DFT results

| compound | space group | theory | remark | result |
|---|---|---|---|---|
| BiSbSeTe₂ | C2/m, no. 12 | PET-MAD-S 1.6+D3(BJ) (machine-learned potential) | - | volume per atom 31.7 Å^3/atom |
| YScTaNbO₈ | P2, no. 3 | B3LYP | doubtful: it includes the strain energy of another functional's geometry | excess enthalpy over a mechanical mixture of P2 YScTa₂O₈ and P2 YScNb₂O₈ -6.898 meV/atom |